Sr2Pd3Ge (space group R-3m), neutral Pd-on-Ge antisite defect, supercell of 24 atoms
functional: SG4
N(E) within ~0.4 eV of E_F: 0.378 states/eV per atom

BeZnSe2 (space group Pmc2_1)
functional: PET-MAD-S 1.6+D3(BJ) (machine-learned potential)
formation energy per atom: -0.88 eV atom⁻¹

CoPTe (space group Pmn2_1)
functional: HSE06 hybrid DFT
remark: doubtful: the average over energy may be far from the value at the Fermi level itself, and can even change the other way
N(E) within ~0.4 eV of E_F: 0.107 states/eV per atom

Hf6CN5 (space group R-3)
functional: WC
N(E) within ~0.4 eV of E_F: 0.231 states/eV per atom

Sc3Zn9Al2 (space group C2/m), Zr-for-Sc substitution (12-fold site), 1 out of 6
functional: GGA-PBEsol
N(E) within ~0.4 eV of E_F: 0.470 states/eV per atom

(100) BaIrGe surface (space group P4/nmm), 4.2 Å thick film
functional: r2SCAN meta-GGA
average nearest-neighbor distance ⟨d_NN⟩: 2.620 Å
vertical distance between the film's topmost and bottommost nuclei: 3.119 Å
shortest nearest-neighbor distance: 2.398 Å

Cu2SiS3 (space group Cmc2_1), Ni-for-Cu substitution, 1 out of 12
functional: r2SCAN meta-GGA
net μ_spin per cell: 1 μB
maximum local spin moment: 0.847 μB

Ti4Mo5 (space group I4/mmm)
functional: PET-MAD-S 1.6 (machine-learned potential)
G_Hill: 39.87 GPa
modulus of elasticity (Hill average): 109.7 GPa
second-order elastic constant C11: 203.6 GPa
second-order elastic constant C12: 129.8 GPa
second-order elastic constant C13: 102.7 GPa
second-order elastic constant C33: 252.3 GPa

Sr4FeSbO8 (space group Cmmm), neutral O-site vacancy (next to 1 Fe), 28-atom cell, chemical potentials of the pure elements
functional: GGA-PBEsol
remark: not the ground state
ΔE_f: 4.32 eV

(010) NdH2O2Cl surface (space group P2_1/m), 5.7 Å thick film
functional: GGA-PBEsol
surface formation energy: 0.68 J m-2

Sr6TiO8 (space group Fm-3m), Sc-for-Sr substitution, 1 out of 12
functional: HSE06 hybrid DFT
calculated max. energy gap near E_F: 4.154 eV
calculated electronic gap between occupied and empty levels: 0.053 eV
maximum local spin moment: 0.631 μB

beta-cristobalite SiO2 (space group I-42d), Ir substituting for Si, 25% Ir
functional: GGA-PBEsol
net μ_spin per cell: 1 μB
maximum local spin moment: 0.460 μB